Within HISS, Ti₂V₃Fe in R-3m, #166 is found to have a density of states within about 0.4 eV of the Fermi level of 0.627 states/eV per atom. A neutral Ga interstitial in Ta6Ga5 in P63/mmc (44-atom cell) was studied in r2SCAN, where its density of states within about 0.4 eV of the Fermi level equals 0.342 states/eV per atom. Within r2SCAN, a neutral Mo-on-Al antisite in Ti3MoAl2 in P-3m1 (54-atom cell, from the pure elements) is found to have a formation energy of 0.48 eV. A neutral La antisite on the Zn site (site 3 of 3) in La₂CuZn₄Al₃ in P-4m2, #115 (supercell size: 30 atoms) was studied in LDA, where its density of states within about 0.4 eV of the Fermi level equals 0.450 states/eV per atom. Pd₅Sn(110) in Cmme, #67 (film 6.8 angstroms in thickness) was studied in BEEF-vdW, where its calculated band gap equals 0.00 eV. CoPd₅ in Cmmm, #65 was studied in PBEsol, where its volume equals 14.0 Å³ per atom. Within r2SCAN, a neutral O interstitial in Mo2Rh5Co in Amm2 (32-atom cell, from the pure elements) is found to have a formation energy of 0.32 eV. A neutral vacancy on the Ta sublattice in LaTaN₂O in Pmc2₁, #26 (40-atom supercell, referenced to the pure elements) was studied in PET-OMat-S (machine-learned potential), where its formation energy equals 12.28 eV.